DFT results

compound, symmetry, case, functional, remark, result, experiment
Mo1 Sb2 Y6, "P6̄2m, no. 189", -, DFT-r2SCAN, -, largest atomic moment 0.70 μB; magnetisation 0.04 T; size of the spin polarisation at Fermi level 18 %; lead of parallel spins over the best other order 9 meV per magnetic atom, -
thortveitite-type scandium disilicate, -, -, DFT-HSE06, -, energy of formation -3.33 eV per atom, -
Li2BiTaO6, R-3, -, r²SCAN+rVV10, -, density 7.18 g/cm³; energy above competing phases 75 meV/atom; cohesive energy 5.22 eV/atom, -
Nd1 Se2 Tl1, "R3̄m, no. 166", -, DFT-r2SCAN, -, bulk modulus 40 GPa, -
NiAs-type magnesium selenide, -, -, r²SCAN+rVV10, -, density 4.21 g/cm³; energy above competing phases 13 meV/atom; cohesive energy 3.72 eV/atom, "MgSe (phase not stated): cohesive energy 662 kJ/mol (heats of formation); MgSe (rock salt, Fm-3m): density 4.21 g/cm³"
disilicon dinitride oxide (1 0 0) surface, "Imm2, no. 44", -, DFT-r2SCAN, -, ionization potential 6.74 eV, -
KZnH3, P212121, -, DD-r²SCANH with spin-orbit coupling, -, excess of the least direct gap over the band gap by DD-r2SCANH 0.30 eV, -
Ac4 Ba1 Ni1 S4, "Cmcm, no. 63", -, DFT-r2SCAN, -, net moment 0.00 μB per atom, -
3R-copper indium oxide, -, -, DFT-HSE06, -, computed least direct gap 2.68 eV; computed band gap with spin-orbit coupling 1.72 eV, -
La1 N3 Zn3, "P6₃/mmc, no. 194", -, DFT-HSE06, -, computed band gap 1.90 eV, -
MnFeAs, F-43m, "double counting: fixed, kelvin: 600", r²SCAN+DMFT at 600 K with a fixed double counting, -, "magnetic ions' share of the states at the poorer edge of the gap by DMFT, taken as 0 if there is no gap or a wide band sets it 0.00 %", -
CsGaSe2, C2/c, -, DFT-r2SCAN, -, volume 35.0 Å³ per atom, -
B2 HfOs (2 1 0) surface, -, -, DFT-r2SCAN, -, surface energy 3.10 J/m², -
ScAl, P4, -, DFT-r2SCAN, the magnetic order is undecided, net moment 0.04 μB per atom, -
Al2 Au2 U1, "P4/nmm, no. 129", -, DFT-r2SCAN, -, volume 19.9 Å³ per atom, -
K1 Pt2 Sn1, "Pmmn, no. 59", -, DFT-r2SCAN, -, energy of formation -0.41 eV per atom, -